First-principles data

HfSi (#62), hafnium antisite on the silicon site by PBEsol + defect scattering theory (remark: not checked against measurements; only the initial slope, as a whole at.% may add far less; spin-orbit coupling would change it) -> Δρ<sub>0</sub>,avg/c in the dilute limit 165 μΩ cm per at.%
polar Pca2₁ Hf<sub>0.5</sub>Zr<sub>0.5</sub>O<sub>2</sub> with cation-site Nb and anion-site N fractions of 6.25% and 3.12% respectively, stress-free, one quasi-random Hf15Zr15Nb2O62N2 cell, uniform polarization reversal with the polar and spacer layers swapping roles by HSE06 on r²SCAN+rVV10 geometries (remark: not checked against measurements; may be too low, as this method's own top may lie elsewhere; another path to the same state is lower) -> ferroelectric switching energy barrier 39.1 meV per formula unit
α-Al<sub>2</sub>O<sub>3</sub>, hafnium at the aluminum position, charge +1, no free-carrier scattering, 1e20 defects/cm³ by HSE06 (partly with r²SCAN force constants) + T-matrix and Boltzmann transport (remark: the same calculation in r2SCAN missed its lab check on dopants that give free carriers; the defect's scattering is probably a little low) -> average rate of phonon scattering by defects at 2 THz from bond-stiffness changes alone 0.31 ns⁻¹, average rate of phonon scattering by defects at 3 THz from bond-stiffness changes alone 1.7 ns⁻¹, average rate of phonon scattering by defects at 4 THz from bond-stiffness changes alone 6.4 ns⁻¹, average rate of phonon scattering by defects at 6 THz from bond-stiffness changes alone 74 ns⁻¹, average rate of phonon scattering by defects at 8 THz from bond-stiffness changes alone 110 ns⁻¹, average rate of phonon scattering by defects at 12 THz from bond-stiffness changes alone 120 ns⁻¹
the reaction SiFI3* → SiFI2* + I* on Si-terminated Mo3Si(110) by harmonic transition-state theory on optB88-vdW//rev-vdW-DF2 (remark: the same calculation in rev-vdW-DF2 missed its lab check on barriers; the barrier may be too low, as DFT didn't follow the whole path) -> log10 of the forward rate constant in s⁻¹ at 200 °C 11.2, log10 of the forward rate constant in s⁻¹ at 300 °C 11.4, log10 of the forward rate constant in s⁻¹ at 400 °C 11.6, log10 of the site-normalized backward rate constant in s⁻¹ at unit coverages, 300 °C 6.4, reactive sticking coefficient at 300 °C (log10) 0.0
Ni (#225), 1/2⟨110⟩ 60° dislocation, Burgers vector 1/2⟨110⟩, line along ⟨110⟩, glide plane (111), dipole array with cores 21 Å apart by r²SCAN on RPBE geometries (remark: not checked against measurements) -> dislocation line energy (core + elastic) 0.917 eV/Å
HfCl4 adsorbed on GaAs(110), with one OH on each top Ga and one H on each top As, coverage 0.74 per nm², intact by RPBE-D3//r²SCAN+rVV10 (remark: not checked against measurements; the surface is metastable, as it has a lower form; at best metastable, as a reacted form is lower in r2SCAN+rVV10) -> binding energy to the surface (negative if bound) -1.33 eV
LaRhIn<sub>5</sub> (#123), r2SCAN structure by LAK -> average Fermi velocity 8.80 ×10⁵ m/s
the aqueous cleavage of the Si-H bond of Si(OSiH3)3-H (a cluster model of silicon's native oxide) by water (helped by HF), 3 further explicit waters, etchant at 1 mol/L, associative path by ωB97M-V/SMD//B3LYP-D4 (remark: this method missed its lab check) -> E<sub>el</sub>(reactant complex) − E<sub>el</sub>(separated reactants) -29.4 kJ mol⁻¹, ΔE<sub>elec</sub> of TS1 (Si–O formation, 2 H transfers) vs. separated reactants 32.0 kJ mol⁻¹, electronic energy of the intermediate adduct with respect to the isolated reactants 16.6 kJ mol⁻¹, electronic energy of the second transition state relative to the separated reactants (Si-H breaks and 2 H transfers) 49.0 kJ/mol, ΔE<sub>elec</sub> of the product complex vs. separated reactants -95.0 kJ mol⁻¹
amorphous InGaZnO4 of low density (4.75 g/cm³), In atom (bonded to 6 O; 2.78 Å from the defect) at interstitial H (charge +1; as a hydroxyl; nearest metals In at 2.8 Å, In at 2.8 Å, Ga at 2.8 Å, In at 2.9 Å and Ga at 2.9 Å) by DFT-r2SCAN (remark: not checked against measurements; a learned potential made the glass; without the cell's charged background, about 0.2 eV higher per unit of positive charge; with the core hole its sign may differ) -> initial-state In 1s core-level shift (CLS) from the mean In binding energy in the defect-free film -0.22 eV, defect-induced initial-state shift in the In 1s binding energy of the same atom 0.37 eV
clean Mo(110) compared with amorphous SiO<sub>2</sub> with an OH density of 4.1 nm⁻², initial uptake of HfCl4 after the inhibitor butanal (100 Pa; a full layer wherever it stays), precursor at 10 Pa by transition-state theory on optB88-vdW//r²SCAN+rVV10 (no better than guessing on published processes) (remark: r2SCAN+rVV10 missed its lab check on sticking probabilities; first steps on ideal surfaces, not a film's selectivity; one patch of a glass that a learned potential made; the limits are for a further step that takes 1 s or no time; the slab has a lower form; this approach missed its lab check on selectivity; uptake on Mo(110) may be too high) -> lower estimate of log10 of the relative uptake rate, Mo(110) vs. SiO<sub>2</sub>, at T = 150 °C -19.4, lower estimate of log10 of the relative uptake rate, Mo(110) vs. SiO<sub>2</sub>, at T = 250 °C -18.9, lower estimate of log10 of the relative uptake rate, Mo(110) vs. SiO<sub>2</sub>, at T = 350 °C -18.6, log10(uptake rate on Mo(110) / uptake rate on SiO<sub>2</sub>) at 150 °C, upper limit -10.0, log10(uptake rate on Mo(110) / uptake rate on SiO<sub>2</sub>) at 250 °C, upper limit -8.8, log10(uptake rate on Mo(110) / uptake rate on SiO<sub>2</sub>) at 350 °C, upper limit -7.9
Co⁺ + OAc dissociation channel of gaseous Co(OAc)⁺ by ωB97M-V//ωB97X-D3(BJ) (remark: not checked against measurements) -> D(0 K) 4.05 eV
gaseous AlMe2(iPr-amd), iPr-amd: N,N'-diisopropylacetamidinato by PBE0-D3(BJ) -> electric dipole moment 3.86 D, ε<sub>HOMO</sub> -6.17 eV, calculated H-L gap 5.78 eV, zero-point vibrational energy 829.9 kJ mol⁻¹, standard-state entropy at 298 K 579 J/(mol K), harmonic frequency of the strongest IR band 1580 1/cm
homogeneous gas-phase silylation step SiH<sub>2</sub>Cl<sub>2</sub> + Si<sub>2</sub>H<sub>6</sub> → SiH<sub>3</sub>SiHCl<sub>2</sub> + SiH<sub>4</sub> by CCSD(T)//ωB97X-D3(BJ) (remark: not checked against measurements) -> ΔH<sub>rxn</sub> at 298 K 1.3 kJ mol⁻¹
ZnSe, sodium at the zinc position, with the pure elements as reservoirs by DFT-HSE06 (remark: not checked against measurements) -> defect formation enthalpy with the Fermi energy at midgap 0.63 eV, defect charge state q (E<sub>F</sub> at midgap) -1 e, defect formation energy of the 0 charge state for E<sub>F</sub> at the valence band edge 1.53 eV, defect formation energy of the -1 charge state for E<sub>F</sub> at the valence band edge 1.84 eV
the gas-phase reaction CH3CH2OH + Si(OH)(OSiH3)3 → H2O + Si(OSiH3)3(OCH2CH3), second reactant: a molecular model of a lone silanol; surface modeled: silica by transition-state theory with Eckart tunneling on PW6B95-D3(BJ)//ωB97X-D3(BJ) (remark: not checked against measurements) -> log10 rate constant (cm3 molecule-1 s-1, 100 °C, high-P limit) -27.5, log10 rate constant (cm3 molecule-1 s-1, 200 °C, high-P limit) -25.3, log10 rate constant (cm3 molecule-1 s-1, 300 °C, high-P limit) -23.9, log10 rate constant (cm3 molecule-1 s-1, 400 °C, high-P limit) -22.8
bixbyite In<sub>2</sub>O<sub>3</sub> (#206), indium monovacancy adjacent to fluorine at the oxygen position, charge -1, spin 1/2, on the In site with 6 O at a mean 2.19 Å, about C1 symmetry, nucleus: In with 6 O at 2.05 to 2.28 Å, 2.28 Å from the atom with the most spin by r²SCAN on HSE06 geometries (remark: this charge is never the stable one) -> site spin magnetisation (Voronoi-cell integration) -0.005 electrons
unpassivated Si(100) reconstructed into asymmetric dimers with p(2×2) periodicity, band of the Hf-Cl stretch of Cl bonded to Hf (the higher in wavenumber of 2 such; one mode per cell) at the reacting site after the step HfCl4 → HfCl3* + Cl*, 1.2 nm² cell by rev-vdW-DF2 (remark: the product may have lower forms) -> avg. bond length (stretching bonds) 2.306 Å
amorphous phase of In-Ga-Zn-O with 4:1:1 cation stoichiometry, O atom (bonded to 3 In; 3.89 Å from the defect) at interstitial H (charge -1; as a hydroxyl; nearest metals Zn at 2.3 Å, In at 2.5 Å, In at 2.6 Å, In at 2.6 Å and In at 2.8 Å) by LAK on r²SCAN geometries (remark: such values missed their lab check; a learned potential made the glass; it may ionize in a larger cell; metals trap two of the electrons, and in HSE06 such forms are almost never as stable as charge +1) -> ¹⁷O quadrupolar coupling constant C_Q -1.41 MHz
gas-phase reaction HfMe3 → HfMe2 + Me by ωB97M(2)//PBE0-D3(BJ) (remark: not checked against measurements) -> bond dissociation enthalpy, ΔH_298 307.6 kJ mol⁻¹
wurtzite GaN with 4.17% Sr and 4.17% Si on the cation sublattice, stress-free, one quasi-random Ga44Sr2Si2N48 cell, single domain by DFT (LDA) (remark: the same calculation in r2SCAN+rVV10 missed its lab check) -> d33 piezoelectric coefficient 3.0 pm/V, d31 piezoelectric coefficient -1.6 pm/V, d15 piezoelectric coefficient -4.0 pm/V, effective d33,f of a film clamped by its substrate, along c 2.12 pm/V
gas-phase dissociative ionization e⁻ + GeH2(NMe2) → GeH(NMe2) + H⁺ + 2 e⁻ by ωB97M-V//ωB97X-D3(BJ) (remark: not checked against measurements) -> thermochemical threshold E<sub>th</sub>(0 K) 15.09 eV
surface-mediated loss of the CH<sub>3</sub>C(O)CHC(CH<sub>2</sub>)O ligand, Sc(CH<sub>3</sub>C(O)CHC(CH<sub>2</sub>)O)* → Sc* + CH<sub>3</sub>C(O)CHC(CH<sub>2</sub>)O*, on Al/Sc-terminated Al<sub>3</sub>Sc(111) by harmonic transition-state theory on optB88-vdW//rev-vdW-DF2 (remark: the same calculation in rev-vdW-DF2 missed its lab check on barriers; the saddle has no imaginary mode on a rigid slab; DFT didn't follow the whole path) -> log10 of the forward rate constant in s⁻¹ at 200 °C -7.8, log10 of the forward rate constant in s⁻¹ at 300 °C -4.3, log10 of the forward rate constant in s⁻¹ at 400 °C -1.8, log10 of the site-normalized backward rate constant in s⁻¹ at unit coverages, 300 °C 7.2
wurtzite AlN with 16.7% B and 16.7% Gd on the cation sublattice, stress-free, one quasi-random Al32B8Gd8N48 cell, single domain by DFT-PBEsol (remark: not checked against measurements) -> stiffness matrix element C11 233 GPa, stiffness matrix element C12 102 GPa, stiffness matrix element C13 110 GPa, stiffness matrix element C33 273 GPa, stiffness matrix element C44 86 GPa
the reaction MoO2Cl* → MoOCl* + O* on Si-terminated hexagonal MoSi2(10-11) by rev-vdW-DF2 (remark: this method missed its lab check; only an estimate, as no saddle converged) -> forward barrier E<sub>a</sub>,fwd, referenced to the adsorbed reactant 0.66 eV
a vacancy of Sn in free-standing monolayer SnSe (puckered) by DFT-HSE06 (remark: such sites, shapes and spins missed their lab check) -> total spin magnetisation (q = +2) 0.0 μ_B, total spin magnetisation (q = +1) 1 μ_B, total spin magnetisation (q = 0) 0.0 μ_B, total spin magnetisation (q = -2) 0.0 μ_B
wurtzite AlN with 4.17% B and 4.17% Y on the cation sublattice, stress-free, one quasi-random Al44B2Y2N48 cell, single domain by DFT-HSE06 (remark: the same calculation in r2SCAN+rVV10 missed its lab check) -> d33 piezoelectric coefficient 5.9 pm/V, d31 piezoelectric coefficient -2.5 pm/V, d15 piezoelectric coefficient -2.9 pm/V, effective d33,f of a film clamped by its substrate, along c 4.32 pm/V
a shorted capacitor of wurtzite AlN (0001) between SrO-ended SrIrO3(001) electrodes, 8 cation planes thick, cubic perovskite SrIrO3 strained to fit the film, abrupt single-domain model, at the interface that the polarization points away from by r²SCAN+rVV10 (remark: not checked against measurements; an electrode reconstructed) -> areal number density of film N to electrode Sr contacts 16.0 per nm², d<sub>min</sub>(N_film–Sr_electrode) 2.60 Å, average N(film)–Sr(electrode) bond length 2.80 Å, areal number density of film Al to electrode Sr contacts 17.3 per nm², d<sub>min</sub>(Al_film–Sr_electrode) 2.97 Å, average Al(film)–Sr(electrode) bond length 3.32 Å
reaction Ru(cyclo[CCHCHCHCH])(Cp)* → Ru(Cp)* + cyclo[CCHCHCHCH]* on Ru(0001) by rev-vdW-DF2 -> r(Ru···C) of the scissile bond in the transition structure 2.85 Å, TS imaginary mode frequency with a frozen slab (absolute value) 63 1/cm, net atomic Bader charges summed over the adsorbate in the transition state -0.36 e, ZPE correction to the forward barrier -0.04 eV
gas-phase electron-impact dissociative ionization e + TaO(OH) → TaO⁺ + OH + 2e by CCSD(T)//ωB97X-D3(BJ) (remark: not checked against measurements) -> thermochemical threshold E<sub>th</sub>(0 K) 12.98 eV
a-InGaO (In:Ga = 1:5), Ga atom (neighbours O at 1.82, 1.87, 1.90 and 1.92 Å; nearest metal Ga at 2.80 Å; 2.12 Å from the defect) at an O vacancy (charge +2; the missing O was bonded to 3 Ga; nearest metals Ga at 1.7 Å, Ga at 2.1 Å, Ga at 2.2 Å, Ga at 2.4 Å and Ga at 3.2 Å) by r²SCAN ΔSCF (remark: not checked against measurements; a learned potential made the glass; without the cell's charged background, about 0.2 eV higher per unit of positive charge) -> Ga 2p core-level shift (CLS) from the mean Ga binding energy in the pristine film 0.86 eV
amorphous phase of In-Ga-Zn-O with 1:3:6 cation stoichiometry, Zn atom (bonded to 4 O; to 5 O without the defect; 2.43 Å from the defect) at interstitial H (charge -1; as a hydroxyl; nearest metals Zn at 2.4 Å, Zn at 2.5 Å, Zn at 2.6 Å, Ga at 2.6 Å and Zn at 3.0 Å) by DFT-r2SCAN (remark: such values missed their lab check; a learned potential made the glass; metals trap two of the electrons, and in HSE06 such forms are almost never as stable as charge +1; includes a lasting rearrangement of the glass) -> ⁶⁷Zn quadrupole coupling constant (C_Q) -22.3 MHz, quadrupole asymmetry parameter η 0.86
Ge (#227), recoiling Ge atom, bonded to 4 Ge, 144-atom cell at 0 K, kicked along [0.69 1 -0.38], 54° from pointing at a bonded neighbour, on a line that passes 1.3 Å from the Ge atom 4.5 Å ahead, one trajectory after a recoil of 27.1 eV by r²SCAN molecular dynamics -> time to peak potential energy 190.1 fs, displacement of the primary knock-on atom from its lattice site at maximum potential energy 5.61 Å, closest approach between any two germanium atoms in the cell 1.87 Å